First-principles data

C diffusion along the Σ3(111)[1-10] symmetric tilt GB in fcc Cu | PBEsol (remark: the same calculation in r2SCAN missed its lab check) | E_seg relative to the most stable bulk Cu site (negative = bound): -0.04 eV
migration of zirconium in the plane of the coincidence interface between Cu(111) and the N-terminated (111) face of TiN, near-coincidence 4:3 cell, rotated through 30°, TiN layer under -2.4% and -2.4% in-plane strain | PBEsol (remark: the same calculation in r2SCAN missed its lab check; an idealized interface; may depend on the cell's width) | E_seg relative to the most stable bulk Cu site (negative = bound): -2.77 eV
Si diffusion along the coincidence interface of Cu(111) with Si-terminated 3C-SiC(111), matched at 13:9 surface cells, rotated by 13.9°, SiC strained by -1.4% and -1.4% | PBEsol (remark: the same calculation in r2SCAN missed its lab check; an idealized interface) | E_seg relative to the most stable bulk Cu site (negative = bound): -0.25 eV
N diffusion along the Cu(111)/Ta-terminated WC-type TaN(0001) coincidence interface, near-coincidence 4:3 cell, rotated through 30°, TaN layer under -0.6% and -0.6% in-plane strain | r2SCAN (remark: this method missed its lab check; an idealized interface) | E_seg relative to the most stable bulk Cu site (negative = bound): -2.77 eV
In diffusion along the coincident-site Cu(111)/Si3N4(0001) heterointerface (β-Si3N4), near-coincidence 9:1 cell, rotated through 0°, Si3N4 layer under -0.3% and -0.3% in-plane strain | PBEsol (remark: the same calculation in r2SCAN missed its lab check; an idealized interface) | E_seg relative to the most stable bulk Cu site (negative = bound): -0.44 eV
Bi diffusion along the coincidence interface of Cu(111) with bcc Ta(110), heterointerface cell of 14:10 surface cells at 10.2°, Ta lattice strained to fit by 3.1% and -2.7% | PBEsol (remark: the same calculation in r2SCAN missed its lab check; an idealized interface) | E_seg relative to the most stable bulk Cu site (negative = bound): -0.59 eV
chlorine interfacial diffusion at the coincidence-lattice interface of Cu(111) against O-terminated SiO2 α-quartz (0001), near-coincidence 4:1 cell, rotated through 0°, SiO2 layer under 2.8% and 2.8% in-plane strain | PBEsol (remark: the same calculation in r2SCAN missed its lab check; an idealized interface) | E_seg relative to the most stable bulk Cu site (negative = bound): -2.07 eV
Co diffusion along the coincidence interface of Cu(111) with two sheets of graphene, matched at 12:13 surface cells, rotated by 16.1°, graphene strained by -1.5% and -1.5% | RPBE+D4 (remark: the same calculation in r2SCAN missed its lab check; an idealized interface; its electronic state is unsure; its dispersion energy is unsure) | E_seg relative to the most stable bulk Cu site (negative = bound): 0.04 eV